Relaxed structures from a DFT study of SiClCH3 adsorbed on Si/Ti-terminated C54-TiSi2(131) (axes a < b < c)

They can include metastable forms and reference structures, such as a clean host or a free molecule. Learned potentials proposed many of the starting structures, and made any amorphous part.

A slab (CClH3Si49Ti24), relaxed in rev-vdW-DF2 with the first 36 atoms held:
78
Lattice="11.2998 0 0 -0.3276 9.7828 0 0 0 25" pbc="T T F"
Ti 2.534 0.134 6.02
Si -0.004 1.211 6
Si 8.731 2.317 6.04
Ti 6.192 3.394 6.02
Si 3.653 4.472 6
Si 1.088 5.578 6.04
Ti 9.849 6.655 6.02
Si 7.311 7.733 6
Si 4.746 8.839 6.04
Si 6.667 0.95 6.575
Si 4.103 2.057 6.615
Ti 1.564 3.134 6.596
Si 10.325 4.211 6.575
Si 7.76 5.317 6.615
Ti 5.221 6.395 6.596
Si 2.682 7.472 6.575
Si 0.117 8.578 6.615
Ti 8.879 9.656 6.596
Si 4.083 0.167 8.302
Si 1.518 1.274 8.342
Ti 10.279 2.351 8.322
Si 7.74 3.428 8.302
Si 5.175 4.535 8.342
Ti 2.636 5.612 8.322
Si 0.098 6.689 8.302
Si 8.832 7.796 8.342
Ti 6.294 8.873 8.322
Si 8.189 1.013 8.918
Ti 5.651 2.09 8.898
Si 3.112 3.168 8.878
Si 0.547 4.274 8.918
Ti 9.308 5.351 8.898
Si 6.769 6.428 8.878
Si 4.204 7.535 8.918
Ti 1.666 8.612 8.898
Si 10.427 9.69 8.878
Si 0.522 2.395 10.632
Si 4.184 5.634 10.624
Si 7.826 8.906 10.617
Si 5.605 0.252 10.678
Ti 3.048 1.325 10.681
Si 9.264 3.514 10.681
Ti 6.72 4.575 10.652
Si 1.609 6.778 10.671
Ti 10.353 7.854 10.661
Ti 9.725 1.039 11.192
Si 7.228 2.139 11.177
Si 10.884 5.412 11.186
Ti 5.747 7.556 11.21
Si 3.22 8.675 11.195
Si 0.95 0.004 11.264
Si 4.62 3.248 11.288
Ti 2.086 4.303 11.27
Si 8.264 6.519 11.269
Ti 7.153 0.278 12.882
Si 4.667 1.254 12.925
Ti 10.798 3.539 12.896
Si 8.335 4.534 12.891
Si 5.663 5.707 12.948
Ti 3.148 6.785 12.877
Si 0.641 7.846 12.868
Si 1.977 2.435 12.979
Si 9.312 9.001 12.972
Ti 6.216 3.238 13.442
Ti 9.846 6.533 13.441
Si 11.219 1.064 13.47
Si 8.757 2.106 13.526
Si 3.726 4.263 13.486
Si 1 5.463 13.492
Si 7.319 7.547 13.453
Si 4.872 8.595 13.482
Ti 2.203 9.762 13.568
Si 3.487 7.474 15.163
Cl 2.366 9.486 15.937
H 5.003 6.338 16.722
C 4.314 7.19 16.831
H 4.879 8.073 17.156
H 3.558 6.945 17.593

A slab (CClH3Si49Ti24), relaxed in rev-vdW-DF2 with the first 36 atoms held:
78
Lattice="11.2998 0 0 -0.3276 9.7828 0 0 0 25" pbc="T T F"
Ti 2.534 0.134 6.02
Si -0.004 1.211 6
Si 8.731 2.317 6.04
Ti 6.192 3.394 6.02
Si 3.653 4.472 6
Si 1.088 5.578 6.04
Ti 9.849 6.655 6.02
Si 7.311 7.733 6
Si 4.746 8.839 6.04
Si 6.667 0.95 6.575
Si 4.103 2.057 6.615
Ti 1.564 3.134 6.596
Si 10.325 4.211 6.575
Si 7.76 5.317 6.615
Ti 5.221 6.395 6.596
Si 2.682 7.472 6.575
Si 0.117 8.578 6.615
Ti 8.879 9.656 6.596
Si 4.083 0.167 8.302
Si 1.518 1.274 8.342
Ti 10.279 2.351 8.322
Si 7.74 3.428 8.302
Si 5.175 4.535 8.342
Ti 2.636 5.612 8.322
Si 0.098 6.689 8.302
Si 8.832 7.796 8.342
Ti 6.294 8.873 8.322
Si 8.189 1.013 8.918
Ti 5.651 2.09 8.898
Si 3.112 3.168 8.878
Si 0.547 4.274 8.918
Ti 9.308 5.351 8.898
Si 6.769 6.428 8.878
Si 4.204 7.535 8.918
Ti 1.666 8.612 8.898
Si 10.427 9.69 8.878
Si 0.513 2.386 10.614
Si 4.173 5.643 10.618
Si 7.828 8.915 10.608
Si 5.6 0.261 10.688
Ti 3.046 1.329 10.689
Si 9.25 3.534 10.693
Ti 6.701 4.599 10.688
Si 1.622 6.763 10.661
Ti 10.372 7.846 10.654
Ti 9.726 1.054 11.211
Si 7.225 2.155 11.174
Ti 2.089 4.281 11.219
Si 10.878 5.421 11.213
Ti 5.747 7.559 11.19
Si 3.244 8.656 11.167
Si 4.606 3.261 11.281
Si 8.277 6.529 11.284
Si 0.623 9.78 11.315
Si 0.726 7.767 12.846
Ti 7.139 0.293 12.899
Si 4.696 1.28 12.906
Ti 10.794 3.559 12.885
Ti 3.154 6.787 12.881
Si 9.243 8.965 12.865
Si 1.954 2.433 13.024
Si 8.339 4.596 12.958
Si 5.626 5.736 12.968
Ti 6.203 3.275 13.445
Si 11.132 1.115 13.515
Si 8.693 2.181 13.499
Si 3.615 4.286 13.48
Si 1.14 5.332 13.542
Si 7.228 7.57 13.485
Si 4.777 8.617 13.499
Ti 2.252 9.716 13.481
Ti 9.885 6.583 13.562
Si 0.396 9.468 15.238
Cl 10.459 7.554 15.774
C 0.307 0.531 16.885
H 0.742 1.543 16.861
H 10.522 0.614 17.044
H 0.422 9.756 17.724

A slab (CClH3Si49Ti24), relaxed in rev-vdW-DF2 with the first 36 atoms held:
78
Lattice="11.2998 0 0 -0.3276 9.7828 0 0 0 25" pbc="T T F"
Ti 2.534 0.134 6.02
Si -0.004 1.211 6
Si 8.731 2.317 6.04
Ti 6.192 3.394 6.02
Si 3.653 4.472 6
Si 1.088 5.578 6.04
Ti 9.849 6.655 6.02
Si 7.311 7.733 6
Si 4.746 8.839 6.04
Si 6.667 0.95 6.575
Si 4.103 2.057 6.615
Ti 1.564 3.134 6.596
Si 10.325 4.211 6.575
Si 7.76 5.317 6.615
Ti 5.221 6.395 6.596
Si 2.682 7.472 6.575
Si 0.117 8.578 6.615
Ti 8.879 9.656 6.596
Si 4.083 0.167 8.302
Si 1.518 1.274 8.342
Ti 10.279 2.351 8.322
Si 7.74 3.428 8.302
Si 5.175 4.535 8.342
Ti 2.636 5.612 8.322
Si 0.098 6.689 8.302
Si 8.832 7.796 8.342
Ti 6.294 8.873 8.322
Si 8.189 1.013 8.918
Ti 5.651 2.09 8.898
Si 3.112 3.168 8.878
Si 0.547 4.274 8.918
Ti 9.308 5.351 8.898
Si 6.769 6.428 8.878
Si 4.204 7.535 8.918
Ti 1.666 8.612 8.898
Si 10.427 9.69 8.878
Si 0.517 2.379 10.644
Si 9.262 3.491 10.646
Ti 6.689 4.589 10.619
Si 4.17 5.655 10.626
Si 7.83 8.926 10.626
Si 5.597 0.263 10.694
Ti 3.05 1.326 10.676
Si 1.609 6.775 10.683
Ti 10.363 7.831 10.681
Si 7.202 2.155 11.21
Ti 2.1 4.3 11.199
Si 10.883 5.385 11.187
Ti 5.747 7.572 11.189
Si 3.244 8.664 11.177
Ti 9.726 1.034 11.278
Si 4.611 3.264 11.297
Si 8.252 6.536 11.257
Si 0.628 9.767 11.277
Si 8.257 4.557 12.699
Ti 7.155 0.282 12.912
Si 4.687 1.305 12.933
Ti 10.765 3.529 12.927
Si 5.644 5.743 12.949
Ti 3.146 6.81 12.892
Si 0.678 7.776 12.931
Si 2.014 2.476 12.979
Si 9.293 8.916 12.987
Si 0.04 0.993 13.44
Ti 2.231 9.771 13.44
Si 3.613 4.324 13.489
Si 1.118 5.356 13.49
Ti 9.847 6.4 13.515
Si 7.242 7.554 13.533
Si 4.78 8.633 13.518
Si 8.722 2.165 13.559
Ti 6.226 3.301 13.558
Si 9.372 4.386 15.133
Cl 7.119 3.947 15.757
C 10.061 3.867 16.821
H 11.156 3.974 16.788
H 9.814 2.819 17.044
H 9.661 4.509 17.621

A slab (CClH3Si49Ti24), relaxed in rev-vdW-DF2 with the first 36 atoms held:
78
Lattice="11.2998 0 0 -0.3276 9.7828 0 0 0 25" pbc="T T F"
Ti 2.534 0.134 6.02
Si -0.004 1.211 6
Si 8.731 2.317 6.04
Ti 6.192 3.394 6.02
Si 3.653 4.472 6
Si 1.088 5.578 6.04
Ti 9.849 6.655 6.02
Si 7.311 7.733 6
Si 4.746 8.839 6.04
Si 6.667 0.95 6.575
Si 4.103 2.057 6.615
Ti 1.564 3.134 6.596
Si 10.325 4.211 6.575
Si 7.76 5.317 6.615
Ti 5.221 6.395 6.596
Si 2.682 7.472 6.575
Si 0.117 8.578 6.615
Ti 8.879 9.656 6.596
Si 4.083 0.167 8.302
Si 1.518 1.274 8.342
Ti 10.279 2.351 8.322
Si 7.74 3.428 8.302
Si 5.175 4.535 8.342
Ti 2.636 5.612 8.322
Si 0.098 6.689 8.302
Si 8.832 7.796 8.342
Ti 6.294 8.873 8.322
Si 8.189 1.013 8.918
Ti 5.651 2.09 8.898
Si 3.112 3.168 8.878
Si 0.547 4.274 8.918
Ti 9.308 5.351 8.898
Si 6.769 6.428 8.878
Si 4.204 7.535 8.918
Ti 1.666 8.612 8.898
Si 10.427 9.69 8.878
Si 0.503 2.393 10.645
Si 4.173 5.661 10.62
Si 7.842 8.932 10.614
Si 5.59 0.251 10.66
Ti 3.036 1.326 10.681
Si 9.243 3.528 10.697
Ti 6.702 4.593 10.699
Si 1.617 6.77 10.672
Ti 10.362 7.845 10.675
Si 7.178 2.138 11.145
Ti 2.091 4.302 11.202
Si 10.868 5.392 11.18
Ti 5.75 7.58 11.209
Si 3.245 8.663 11.166
Si 0.651 9.747 11.207
Ti 9.722 1.074 11.311
Si 4.586 3.277 11.279
Si 8.263 6.54 11.261
Ti 7.144 0.265 12.876
Si 4.695 1.292 12.882
Si 8.298 4.599 12.939
Ti 3.158 6.827 12.883
Si 2.013 2.459 12.971
Ti 10.791 3.569 12.97
Si 5.617 5.756 12.968
Si 0.673 7.881 12.959
Si 9.293 8.965 12.959
Ti 6.146 3.299 13.424
Si 1.107 5.455 13.405
Ti 9.872 6.539 13.446
Ti 2.282 9.765 13.417
Si 0.127 0.944 13.507
Si 8.554 2.224 13.53
Si 3.602 4.341 13.492
Si 7.277 7.556 13.484
Si 4.778 8.641 13.525
Si 10.053 1.673 15.244
Cl 10.867 3.591 15.851
H 8.9 9.586 16.633
C 9.665 0.787 16.856
H 10.584 0.65 17.447
H 8.945 1.372 17.447
